Simulation summary

crystal & symmetry & system & theory & remark & result \\
\hline
monoclinic zirconium diselenide & No. 11 & - & HISS & - & volume 23.3 A^3/atom \\
tetragonal HfSc$_{2}$Mg & No. 123 & - & PET-MAD-S 1.6 (machine-learned potential) & - & softest optical mode frequency at q = 0 (negative if unstable) 112.4 cm^-1 \\
monoclinic BiAsTe$_{3}$ & No. 8 & - & r2SCAN+D3(BJ) & without LO-TO splitting & highest optical phonon frequency at Γ 197 cm^-1 \\
tetragonal Ga$_{2}$InTi$_{3}$ & No. 123 & - & r²SCAN & - & out-of-plane (c-axis) ρλ product 44.22 10⁻¹⁶ Ω m² \\
B4P2AsSb & R3m & - & r²SCAN & - & crystal density 4.567 g/cm^3; average distance from each atom to its closest neighbor 2.010 Å; cell parameter a 3.382 Å; lattice parameter c 33.23 Å; average of the 4 shortest interatomic distances from the B site 2.075 Å \\
CrB-type vanadium monoboride & - & uniaxial strain ∥ [010]: -0.8% & MN12-L & - & average DOS within approximately ±0.2 eV of the Fermi level 0.274 states/eV per atom; average Fermi velocity 4.132 10⁵ m/s \\
MnC2 & P6/mmm & on the lattice of MnB2 & HSE & - & total magnetic moment per atom 0.00 μB per atom \\
tetragonal Sn$_{8}$AuAgIr$_{2}$ & No. 139 & - & PET-OMat-S (machine-learned potential) & - & formation energy from the elements -0.16 eV per atom \\
BaAgSeF & P4/nmm & - & PET-OMAD-S+D3(BJ) (machine-learned potential) & - & softest optical mode frequency at q = 0 (negative if unstable) 59.31 cm^-1 \\
tetragonal Au$_{3}$Ca$_{2}$Sr & No. 123 & - & GGA-PBEsol & - & average DOS within approximately ±0.2 eV of the Fermi level 0.646 states/eV per atom; Hill shear modulus 22.57 GPa; E$_{VRH}$ 59.39 GPa; elastic stiffness constant C$_{11}$ 79.42 GPa; elastic stiffness constant C$_{12}$ 39.17 GPa; elastic stiffness constant C$_{13}$ 42.45 GPa \\
tetragonal In$_{2}$ZnLaAl & No. 119 & - & GGA-PBEsol & - & volume 23.0 A^3/atom \\
CdI2-type vanadium ditelluride & - & +2.25% [1$\bar{1}$00]/[11$\bar{2}$0] shear strain & rVV10 & - & total magnetic moment per atom 0.40 μB per atom \\